Simulation summary

(11-20)-oriented WC-type RuB surface, film 7.1 angstroms in thickness / r²SCAN+SOC / density of states within about 0.2 eV of the Fermi energy 0.480 states/eV per atom
scandium zinc oxide Sc<sub>2</sub>Zn<sub>2</sub>O<sub>5</sub> in P-3m1, (10-10) surface plane, film 11.0 angstroms in thickness / DFT (r2SCAN) / mean nearest-neighbor separation 2.008 Å / film thickness t from the outermost nuclear positions 10.08 Å / separation of the closest pair of atoms 1.923 Å
MgHfSn<sub>2</sub> intermetallic in R-3m, (11-20) surface plane, film 8.3 angstroms in thickness / r²SCAN+SOC / density of states within about 0.2 eV of the Fermi energy 0.488 states/eV per atom
tin platinum sulfide Sn<sub>3</sub>Pt<sub>2</sub>S<sub>10</sub> in C2/m, free-standing 2D crystal, 1 layer thick / HSE06+D3(BJ) / VBM depth below vacuum 7.02 eV
Mg<sub>2</sub>PdAl intermetallic in P6<sub>3</sub>/mmc, (0001) surface plane, film 8.6 angstroms in thickness / hybrid DFT (HSE06) / vacuum work function 3.03 eV
CsK<sub>3</sub>H<sub>4</sub>S<sub>2</sub>Se<sub>2</sub> in P1 / DFT (r2SCAN) / strong optical absorption onset E<sub>onset</sub> at 10 μm⁻¹ 4.410 eV / power reflection coefficient at 589 nm 8.322 % / n at 589 nm 1.811 / k at 589 nm 0.000 / n at 193 nm 1.908 / k at 193 nm 0.584
molybdenum vanadium selenide Mo<sub>3</sub>VSe<sub>8</sub> in Pmm2 / HSE06+D3(BJ) / density of states within about 0.4 eV of the Fermi energy 0.193 states/eV per atom
indium gallium aluminum nitride InGa<sub>2</sub>Al<sub>2</sub>N<sub>5</sub> in I4mm, neutral Al-on-Ga antisite defect (Al<sub>Ga</sub>) (6-fold site), 50 atoms/cell / hybrid DFT (HSE06) / computed largest gap near E<sub>F</sub> 1.721 eV / computed ε(lowest unoccupied) − ε(highest occupied) 1.721 eV
AgSbO<sub>3</sub> in C2/m, neutral O monovacancy (V<sub>O</sub>) (site 2 of 2), 30 atoms/cell / MN12-SX / computed largest gap near E<sub>F</sub> 1.874 eV / computed ε(lowest unoccupied) − ε(highest occupied) 1.874 eV; vs experiment: undoped AgSbO3 (phase not stated): band gap = 2.58 eV
MgZn<sub>2</sub> intermetallic in C2/c, (001) surface plane, film 9.6 angstroms in thickness / DFT-PBEsol / E<sub>surf</sub> 0.57 J m⁻²
RbCdSbBr2Cl4 in C2 / DFT (r2SCAN) / mean Cl–neighbor distance (2 nearest neighbors) 2.653 Å / mean Br–neighbor distance (2 nearest neighbors) 2.815 Å
calcium hafnium oxide Ca<sub>6</sub>HfO<sub>8</sub> in Fm-3m / DFT (r2SCAN) / Poisson's ratio (Voigt–Reuss–Hill average) 0.223 / v<sub>L</sub> (polycrystal) 7.085 km s⁻¹ / polycrystalline transverse sound velocity 4.231 km s⁻¹ / Debye temperature from elastic constants 571.6 K
B<sub>3</sub>As<sub>2</sub>Sb in I-4m2, substitutional Se on the As site (Se<sub>As</sub>), site fraction 1/10 / DFT (r2SCAN) / unit-cell edge length a 3.502 Å / lattice parameter c 14.86 Å / ⟨d⟩ from the doped site to its 4 NNs 2.166 Å / change in average atomic volume 0.335 %
Na<sub>2</sub>LaYTe<sub>3</sub>S in Pm / DFT-PBEsol / mean atomic volume 30.1 Å³ per atom
titanium tantalum antimonide Ti<sub>2</sub>TaSb in P4<sub>2</sub>/mmc, neutral Sb-on-Ta antisite defect (Sb<sub>Ta</sub>), 32 atoms/cell / DFT-PBEsol / density of states within about 0.4 eV of the Fermi energy 1.081 states/eV per atom
Ga<sub>2</sub>SeS in Imm2, free-standing 2D crystal, layer count 2 / vdW-DF2 / reciprocal of the direction-averaged inverse hole effective mass 2.730 m₀